{"formula": "CsCl-type CoSi", "sg": "Pm-3m", "case": "Fe substituting for Si, 1 in 16", "xc": "PET-OMat-S (machine-learned potential)", "substitution energy E_sub [eV]": 0.0}
{"formula": "lautite (CuAsS)", "case": "Fe substitutional on Cu, on 1 of 8 sublattice sites", "xc": "r²SCAN+rVV10", "remark": "doubtful: it includes the strain energy of another functional's geometry", "substitution energy E_sub [eV]": 0.4}
{"formula": "BaCaGe", "sg": "Pnma", "case": "Na substituting for Ca, 1 in 8", "xc": "HSE06", "remark": "doubtful: it includes the strain energy of another functional's geometry", "substitution energy E_sub [eV]": 1.3}
{"formula": "BaMg5Al2", "sg": "Immm, orthorhombic", "case": "Zn substitutional on Al, on 1 of 16 sublattice sites", "xc": "MS-PBEl", "remark": "doubtful: it includes the strain energy of another functional's geometry", "substitution energy E_sub [eV]": 0.0}
{"formula": "SrAg2GeS3Se", "sg": "P1", "case": "P substituting for S (site 3 of 3), 1 in 12", "xc": "PBEsol", "substitution energy E_sub [eV]": 1.3}
{"formula": "CuGaW2O8", "sg": "C2/c, monoclinic", "case": "F substitutional on O (next to 1 Cu and 2 W), on 1 of 32 sublattice sites", "xc": "HSE06", "remark": "doubtful: it includes the strain energy of another functional's geometry", "substitution energy E_sub [eV]": 0.2}
{"formula": "V9Te8", "sg": "P1, triclinic", "case": "Nb substitutional on vanadium (site 1 of 9), on 1 of 18 sublattice sites", "xc": "r²SCAN+D3(BJ)-ATM", "remark": "doubtful: it includes the strain energy of another functional's geometry", "substitution energy E_sub [eV]": -0.1}
{"formula": "Li2ZnGeS4", "sg": "Pc, monoclinic", "case": "Bi substitutional on Ge, on 1 of 4 sublattice sites", "xc": "PBEsol", "substitution energy E_sub [eV]": 1.8}
{"formula": "paraelectric barium aluminate", "case": "As substitutional on O (5-fold site), on 1 of 24 sublattice sites", "xc": "SevenNet-0 (machine-learned potential)", "substitution energy E_sub [eV]": 6.2}
{"formula": "Ta7NbC4", "sg": "P3m1", "case": "Ge substituting for C (site 4 of 4), 1 in 16", "xc": "HSE06", "remark": "doubtful: it includes the strain energy of another functional's geometry", "substitution energy E_sub [eV]": 5.4}
{"formula": "NbSn3S8", "sg": "P3m1", "case": "Sb substituting for S (site 3 of 8), 1 in 24", "xc": "BEEF-vdW", "remark": "doubtful: the cells may differ in a second way, such as a distortion that only some of them made, so their differences needn't come from the stated change", "substitution energy E_sub [eV]": 2.1}
{"formula": "magnesium metasilicate perovskite", "case": "Br substitutional on O (4-fold site), on 1 of 24 sublattice sites", "xc": "LDA", "remark": "doubtful: it includes the strain energy of another functional's geometry", "substitution energy E_sub [eV]": 11.3}
{"formula": "Zn8S3Se4Te", "sg": "P3m1, trigonal", "case": "In substitutional on Zn (site 2 of 8), on 1 of 24 sublattice sites", "xc": "PET-OMAD-S (machine-learned potential)", "substitution energy E_sub [eV]": 1.0}
{"formula": "Cu2HgSnS2Te2", "sg": "C2, monoclinic", "case": "Mg substitutional on Cu, on 1 of 8 sublattice sites", "xc": "PBEsol", "substitution energy E_sub [eV]": -1.2}
{"formula": "Ca5Ge3", "sg": "I4/mcm, tetragonal", "case": "Al substitutional on Ge (9-fold site), on 1 of 12 sublattice sites", "xc": "LDA", "remark": "doubtful: it includes the strain energy of another functional's geometry", "substitution energy E_sub [eV]": 1.5}
{"formula": "CaMg3Al8", "sg": "P3m1, trigonal", "case": "Sn substitutional on Al (site 4 of 4), on 1 of 24 sublattice sites", "xc": "PET-OMat-S (machine-learned potential)", "substitution energy E_sub [eV]": 0.4}
{"formula": "Ta3RuSe8", "sg": "Cm, monoclinic", "case": "As substitutional on Se (site 2 of 4), on 1 of 16 sublattice sites", "xc": "HSE06", "remark": "doubtful: it includes the strain energy of another functional's geometry", "substitution energy E_sub [eV]": 1.7}
{"formula": "CsLiMnTe2", "sg": "I-4m2, tetragonal", "case": "Cu substitutional on Mn, on 1 of 5 sublattice sites", "xc": "PET-OMat-S (machine-learned potential)", "remark": "not the ground state", "substitution energy E_sub [eV]": 0.4}
{"formula": "titanium aluminide", "sg": "P3m1, trigonal", "case": "Nb substitutional on Ti (site 1 of 5), on 1 of 20 sublattice sites", "xc": "r²SCAN+SOC", "remark": "doubtful: it includes the strain energy of another functional's geometry", "substitution energy E_sub [eV]": 0.3}
{"formula": "epsilon-tantalum nitride", "sg": "P-62m, hexagonal", "case": "Ca substitutional on Ta (3-fold site), on 1 of 18 sublattice sites", "xc": "r2SCAN", "substitution energy E_sub [eV]": 2.1}
{"formula": "Ba2Ga3Sn5", "sg": "C222", "case": "Sb substituting for Sn (site 1 of 4), 1 in 15", "xc": "HSE06", "substitution energy E_sub [eV]": -0.3}
{"formula": "Nb6CN5", "sg": "P-6m2, hexagonal", "case": "O substitutional on N (site 2 of 3), on 1 of 20 sublattice sites", "xc": "SevenNet-l3i5 (machine-learned potential)", "substitution energy E_sub [eV]": -1.4}
{"formula": "Zr2MoCu", "sg": "Fm-3m, cubic", "case": "vanadium substitutional on Mo, on 1 of 8 sublattice sites", "xc": "r2SCAN", "remark": "doubtful", "substitution energy E_sub [eV]": 0.2}
{"formula": "RbInBiH", "sg": "R3m, rhombohedral", "case": "Ge substitutional on Bi, on 1 of 8 sublattice sites", "xc": "r2SCAN", "substitution energy E_sub [eV]": 1.1}